First-principles data

Calculations on gas-phase dissociative attachment (e + InCl3(NH3) → NH3 + InCl3⁻) with B2GP-PLYP-D3(BJ)//ωB97X-D3(BJ) (remark: not checked against measurements) yield a thermochemical threshold energy at 0 K of -1.18 eV.
Calculations on the formation of the RuF(CO)⁺/F⁻ ion pair in electron collisions with free RuF2(CO) molecules with CCSD(T)//ωB97X-D3(BJ) (remark: not checked against measurements; a ground state's spin is unsure) yield a thermochemical threshold energy at 0 K of 9.71 eV.
With CCSD(T)//ωB97X-D3(BJ), we obtain for dissociative electron attachment to gas-phase AsFCl2 yielding AsCl2⁻ + F (remark: not checked against measurements; a ground state's spin is unsure) a thermochemical threshold energy at 0 K of 2.77 eV.
With r2SCAN-D4//ωB97X-D3(BJ), we obtain for dissociative electron ionisation of an isolated SnBr4 molecule into SnBr3⁺, atomic bromine and 2 outgoing electrons (remark: not checked against measurements) a thermochemical threshold energy at 0 K of 11.22 eV.
With PBE0-D3(BJ)//ωB97X-D3(BJ), we obtain for dissociative electron capture by gaseous CrOBr2 to give CrOBr + Br⁻ (remark: not checked against measurements) a thermochemical threshold energy at 0 K of -0.27 eV.
With PBE0-D3(BJ)//ωB97X-D3(BJ), we obtain for the gas-phase ion-pair formation e⁻ + FeCl2 → FeCl⁺ + Cl⁻ + e⁻ (remark: not checked against measurements) a thermochemical threshold energy at 0 K of 9.09 eV.
With PBE0-D3(BJ)//ωB97X-D3(BJ), we obtain for dissociative electron capture by gaseous PFCl to give PF + Cl⁻ (remark: not checked against measurements) a thermochemical threshold energy at 0 K of 0.04 eV.
Calculations on the gas-phase dissociative electron attachment e⁻ + PHCl → PCl⁻ + H with ωB97M-V//ωB97X-D3(BJ) (remark: not checked against measurements) yield a thermochemical threshold energy at 0 K of 1.90 eV.